Rb2MgSnF6 (space group #225) was studied in r2SCAN, where its band gap E_g neglecting spin-orbit coupling (r2SCAN) equals 4.66 eV.

Within r2SCAN+rVV10, RaPb2O2Te (space group P21/m) is found to have an energy spacing of the two uppermost valence bands of 0.00 eV.

Within r2SCAN+U, MnAlF5 (space group #71) is found to have an energy offset ΔE to the next same-spin valence band of 0.64 eV.

HfZr2Ni2Pd2As4 (space group Pm) was studied in r2SCAN, where its mean net atomic charge of Hf from Bader analysis equals 1.63 e, its mean net atomic charge of Zr from Bader analysis equals 1.67 e, its mean net atomic charge of Ni from Bader analysis equals -0.14 e, its mean net atomic charge of Pd from Bader analysis equals -0.50 e and its mean net atomic charge of As from Bader analysis equals -0.92 e.

CaCo2SbN (space group #63) was studied in r2SCAN, where its stiffness coefficient c11 equals 140 GPa, its stiffness coefficient c12 equals 54.1 GPa, its stiffness coefficient c13 equals 57.9 GPa, its stiffness coefficient c22 equals 155 GPa, its stiffness coefficient c23 equals 62.0 GPa and its stiffness coefficient c33 equals 175 GPa.

HfAuZn (space group P-62m) was studied in r2SCAN, where its imaginary part of the interband dielectric function at 0.5 eV equals 28, its imaginary part of the interband dielectric function at 0.75 eV equals 34, its imaginary part of the interband dielectric function at 1 eV equals 18, its imaginary part of the interband dielectric function at 1.25 eV equals 26, its imaginary part of the interband dielectric function at 1.5 eV equals 25 and its imaginary part of the interband dielectric function at 2 eV equals 30.

TlCeIn2Cl6 (space group #146) was studied in r2SCAN+U, where its magnetic moment at the Ce site equals 0.99 μ_B.

Zr2BiAs (space group #160) was studied in r2SCAN, where its E_form equals -0.92 eV per atom.

BaSrRhAs (space group Amm2) was studied in r2SCAN+rVV10, where its unscreened plasma frequency equals 0.69 eV, its root-mean-square Fermi velocity equals 2.43 ×10⁵ m/s, its λ × ρ_0 equals 299 ×10⁻¹⁶ Ω m², its lowest free-carrier plasma energy equals 0.44 eV, its maximum plasma energy ħω_p equals 0.98 eV and its ρ × λ (best axis) equals 203 ×10⁻¹⁶ Ω m².

Y3IrAl3Ge2 (space group P-62m) was studied in r2SCAN, where its unscreened plasma frequency equals 2.78 eV, its root-mean-square Fermi velocity equals 4.94 ×10⁵ m/s, its λ × ρ_0 equals 32.4 ×10⁻¹⁶ Ω m², its lowest free-carrier plasma energy equals 2.56 eV, its maximum plasma energy ħω_p equals 3.18 eV and its ρ × λ (best axis) equals 22.5 ×10⁻¹⁶ Ω m².

Within r2SCAN, BaSrCa2Ag4 (space group #166) is found to have a principal component of the electric field gradient at the barium site of 1.01 ×10²¹ V/m², an electric field gradient asymmetry η at the barium nucleus of 0.00, an absolute value of eQV_zz/h at the barium nucleus of 5.77 MHz, a position of the highest-frequency peak in the barium NQR spectrum of 2.89 MHz, a principal component of the electric field gradient at the strontium site of -0.54 ×10²¹ V/m² and an electric field gradient asymmetry η at the strontium nucleus of 0.00.

Mo (space group Im-3m) was studied in r2SCAN, where its real part ε_1 of the complex permittivity for 633 nm light equals 3.9 and its imaginary part of the relative permittivity at 633 nm equals 33.

Within r2SCAN, Ba(O2)3 (space group #15) is found to have a valence band edge splitting ΔE_v between spin channels of 0.74 eV and a conduction band edge splitting ΔE_c between spin channels of 4.21 eV.

RaNb2Xe5F22 (space group #69) was studied in r2SCAN, where its principal component of the electric field gradient at the radium site equals 14.4 ×10²¹ V/m², its electric field gradient asymmetry η at the radium nucleus equals 0.10, its principal component of the electric field gradient at the niobium site equals 3.10 ×10²¹ V/m², its electric field gradient asymmetry η at the niobium nucleus equals 0.01, its absolute value of eQV_zz/h at the niobium nucleus equals 24.0 MHz and its position of the highest-frequency peak in the niobium NQR spectrum equals 3.99 MHz.

SnTaTe2 (space group #194) was studied in r2SCAN+rVV10, where its mean net atomic charge of Sn from Bader analysis equals 0.23 e, its mean net atomic charge of Ta from Bader analysis equals 1.19 e and its mean net atomic charge of Te from Bader analysis equals -0.71 e.

KAu(IO3)4 (space group #1) was studied in r2SCAN, where its mean net atomic charge of K from Bader analysis equals 0.90 e, its mean net atomic charge of Au from Bader analysis equals 1.29 e, its mean net atomic charge of I from Bader analysis equals 2.68 e and its mean net atomic charge of O from Bader analysis equals -1.08 e.